Calculated properties

ordered Hf0.25Zr0.75N (R-3m, no. 166)
functional: r²SCAN, with independent particles
imaginary part of the film's refractive index at 365 nm: 0.64
refractive index n of the film at 365 nm: 0.86

Tm3CS2 (Immm, no. 71)
functional: r²SCAN, with independent particles
imaginary part of the film's refractive index at 365 nm: 1.05
refractive index n of the film at 365 nm: 2.39